Within r2SCAN+SOC, selenium on the boron site in Ta$_{3}$B$_{2}$ in P4/mbm (1 in 12) is found to have a density of states within about 0.4 eV of the Fermi level of 0.235 states/eV per atom.
A neutral scandium vacancy defect in MnScGe in P31m (27-atom cell) was studied in HSE06, where its density of states within about 0.4 eV of the Fermi level equals 0.415 states/eV per atom, its spin polarisation near the Fermi level equals -43.16 %, its net spin moment of the cell equals 36.76 μB and its largest spin moment on one atom equals 4.232 μB.
Within HSE06, the (0 1 0) face of Sc$_{4}$NS in C2/m (5.0 Å film) is found to have a density of states within about 0.2 eV of the Fermi level of 0.695 states/eV per atom.
Within HSE06, the (1 1 0) face of LaBrI$_{2}$ in P2$_{1}$/m (11.6 Å film) is found to have an ionization potential of 7.0 eV.
A neutral native phosphorus interstitial in Ga$_{6}$NP$_{5}$ in C222 (24-atom cell, from the pure elements) was studied in LDA (remark: doubtful: it includes the strain energy of another functional's geometry), where its defect formation energy equals 2.4 eV.
Pd$_{8}$Zr in Immm was studied in r2SCAN, where its density of states within about 0.4 eV of the Fermi level equals 0.822 states/eV per atom.
Within r2SCAN, a neutral Bi vacancy in Na2BiSbTe4 in P2/m (32-atom cell) is found to have a theoretical widest gap near the Fermi level of 1.263 eV and a theoretical gap between filled and empty levels of 0.000 eV.
The (11$\bar{2}$0) face of CoIr$_{3}$Ru$_{3}$ in R3m (4.0 Å film) was studied in r2SCAN (remark: doubtful), where its theoretical band gap equals 0.0 eV.